Formula, Symmetry, System, Theory, Result, lab value
monoclinic Mn5Fe2, C2/m, -, r2SCAN meta-GGA, theoretical density 6.87 g cm⁻³; energy relative to competing phases 68 meV per atom; atomization energy per atom 3.57 eV atom⁻¹; D(EF) 0.82 per eV per atom, -
ZrCu6Si2, P4/mmm, -, r²SCAN+rVV10, theoretical density 7.55 g cm⁻³; energy relative to competing phases 46 meV per atom; atomization energy per atom 4.75 eV atom⁻¹; D(EF) 0.34 per eV per atom, -
trigonal Ti4O, P312, -, r2SCAN meta-GGA, theoretical density 4.80 g cm⁻³; atomization energy per atom 5.52 eV atom⁻¹; D(EF) 0.674 per eV per atom, -
orthorhombic BaIn2, Imma, no spin, r2SCAN meta-GGA, theoretical density 6.22 g cm⁻³; atomization energy per atom 2.93 eV atom⁻¹; D(EF) 0.184 per eV per atom, -
monoclinic bismuth diselenide, C2/m, -, r²SCAN+rVV10, theoretical density 7.30 g cm⁻³; energy relative to competing phases 15 meV per atom; atomization energy per atom 3.00 eV atom⁻¹, -
tetragonal SrTe2S, P-42_1m, -, r²SCAN+rVV10, theoretical density 5.12 g cm⁻³; energy relative to competing phases 329 meV per atom; atomization energy per atom 3.40 eV atom⁻¹, -
WC-type niobium nitride, -, -, DFT (PBEsol), theoretical density 8.33 g cm⁻³; D(EF) 0.11 per eV per atom, "NbN (fcc, Fm-3m): density 8.4 g/cm³ (298 K)"
YCu2Si2, I4/mmm, -, r2SCAN meta-GGA, theoretical density 5.80 g cm⁻³; energy relative to competing phases -100 meV per atom; atomization energy per atom 4.88 eV atom⁻¹; D(EF) 0.23 per eV per atom, -